1. Nb₆MoPd (Cmmm, orthorhombic): TPSS (remark: doubtful: it includes the strain energy of another functional's geometry) energy relative to the I4/mmm order -27.21 meV/atom
2. TiSnPt₂S₈ (C2/m, monoclinic), +0.8% strain applied along the [001] axis: r2SCAN mean electron mass 0.41 electron masses
3. Zr₃Ga₃Al₂ (Pmmm, orthorhombic), +1.5% biaxial strain in (100), no Poisson relaxation: r2SCAN-L calculated band gap 0.00 eV
4. NiPtSi₂ (Pmn2₁, orthorhombic): PBEsol energy of formation -0.65 eV per atom
5. rock-salt InP (Fm-3m): PBEsol density of states within about 0.2 eV of the Fermi level 0.525 states/eV per atom, mean Fermi velocity 7.627 10⁵ m/s
6. Nb₃Au₂ (I4/mmm, tetragonal), +3% strain applied along the [001] axis: HSE06 density of states within about 0.2 eV of the Fermi level 0.507 states/eV per atom
7. K₄Cu₂AsSb (Amm2, orthorhombic), -3% [100] uniaxial strain, lateral dimensions fixed: revTPSS calculated smallest direct gap 1.285 eV
8. MnFe2MgN (P4/mmm), +1% biaxial strain in the (001) plane: PBEsol+DMFT largest lasting moment of a d shell in the paramagnet 2.022 μB, largest instantaneous moment of a d shell 2.651 μB
9. Nb3Au (Pm-3n), -1.2% biaxial strain in the (001) plane: BEEF-vdW density of states within about 0.2 eV of the Fermi level 1.479 states/eV per atom, energy relative to the unstrained cell 6.435 meV/atom, mean in-plane stress, positive in tension -4.640 GPa
10. Ca₂MgRh₂ (Immm, orthorhombic): PET-OMat-S (machine-learned potential) volume 21.8 Å³ per atom
11. Cs₂SeS₂ (Cmc2₁, orthorhombic), -3% [001] uniaxial strain, lateral dimensions fixed: LDA calculated band gap 1.05 eV
12. Ag3NbSeTe3 (R3m): r2SCAN elastic Debye temperature 146.9 K
13. MoPF₆ (R-3, rhombohedral): r2SCAN net moment 0.38 μB per atom
14. IrTeBr (P3m1, trigonal): r2SCAN+rVV10 density 8.595 g/cm³, mean distance to the nearest neighbour 2.613 Å, lattice constant a 3.798 Å, lattice constant c 6.182 Å, mean distance from the Ir site to its 6 nearest neighbours 2.630 Å
15. In₄NPBi₂ (P3m1, trigonal): PBEsol density of states within about 0.2 eV of the Fermi level 0.404 states/eV per atom
16. Au5Ga3 (P4/mmm): PBEsol volume 16.8 Å³ per atom